Calculated properties

When tetragonal CuHfSc2 [#123] (uniaxially strained by -0.5% along [001]) is calculated with r2SCAN meta-GGA, the average transverse strain is 0.158 %.
When alpha-titanium (uniaxially strained by -2% along [0001]) is calculated with DFT (PBEsol), the average transverse strain is 0.622 %.
When NaYO2 [P63/mmc] (-2% uniaxial strain along [11-20]) is calculated with r2SCAN meta-GGA, the average transverse strain is 0.416 %.
When trigonal ZrCu2P2 [#164] (uniaxially strained by +3% along [0001]) is calculated with r2SCAN meta-GGA, the average transverse strain is -0.712 %.
We ran r2SCAN meta-GGA on rhombohedral lanthanum gallium oxide [#167] (uniaxially strained by -1% along [0001]) and found that its average transverse strain is 0.239 %.
When tetragonal HgZnZr2Sc8 [#139] (uniaxially strained by -2% along [110]) is calculated with r2SCAN meta-GGA, the average transverse strain is 0.567 %.
We ran r2SCAN meta-GGA on trigonal Ge5Si2C [#156] (uniaxially strained by +0.75% along [11-20]) and found that its average transverse strain is -0.153 %.
We ran r2SCAN meta-GGA on hexagonal SnGe [#187] (uniaxially strained by +0.75% along [0001]) and found that its average transverse strain is -0.113 %.
When rhombohedral AlScN2 [#160] (uniaxially strained by +3% along [0001]) is calculated with DFT (PBEsol), the average transverse strain is -0.693 %.
When trigonal Ga2SeS [#156] (uniaxially strained by +1% along [1-100]) is calculated with r²SCAN+D3(BJ), the average transverse strain is -0.248 %.
When hexagonal PdLaSi [#187] (uniaxially strained by +1.2% along [1-100]) is calculated with r2SCAN meta-GGA, the average transverse strain is -0.472 %.
When rhombohedral TiSiC2 [#160] (uniaxially strained by +0.5% along [0001]) is calculated with r2SCAN meta-GGA, the average transverse strain is -0.103 %.
When trigonal BeSrSbH [#156] (uniaxially strained by -1.5% along [0001]) is calculated with HSE06 hybrid DFT, the average transverse strain is 0.238 %.
We ran r²SCAN+D3(BJ) on 4H-stannic sulfide [#186] (uniaxially strained by -3.6% along [11-20]) and found that its average transverse strain is 0.882 %.
When tetragonal Au4Si [#121] (uniaxially strained by -4.5% along [110]) is calculated with r2SCAN meta-GGA, the average transverse strain is 1.869 %.
When hexagonal ZrO [P-62m] (+0.8% uniaxial strain along [1-100]) is calculated with r2SCAN meta-GGA, the average transverse strain is -0.194 %.